{"formula": "scission of AlBrCl* into AlBr* and Cl* on γ-TiAl(110) terminated by Al", "xc": "rev-vdW-DF2", "remark": "this method missed its lab check", "forward activation barrier from the adsorbed reactant [eV]": 0.34}
{"formula": "decomposition CH3CHCH2* → CH3CHCH* + H* over Ni-terminated δ-Ni2Si(100), indexed with b < a < c", "xc": "optB88-vdW//rev-vdW-DF2", "remark": "the same calculation in rev-vdW-DF2 missed its lab check", "forward activation barrier from the adsorbed reactant [eV]": 1.02, "transition-state energy referenced to the vapor-phase reactant [eV]": -0.35}
{"formula": "loss of one H atom from adsorbed Ti(NH2)Cl4 to the N/Ti-terminated TiN(100) surface, leaving Ti(NH)Cl4* and H*", "xc": "r2SCAN+rVV10//rev-vdW-DF2", "remark": "the same calculation in rev-vdW-DF2 missed its lab check", "forward activation barrier from the adsorbed reactant [eV]": 1.36}
{"formula": "splitting of chemisorbed or physisorbed CH3N(CH3)CH2CHCH2 into N(CH3)2* + CH2CHCH2* on aluminum-terminated θ-CuAl2(001)", "xc": "r2SCAN+rVV10//rev-vdW-DF2", "remark": "the same calculation in rev-vdW-DF2 missed its lab check", "forward activation barrier from the adsorbed reactant [eV]": 1.02, "transition-state energy referenced to the vapor-phase reactant [eV]": -1.03}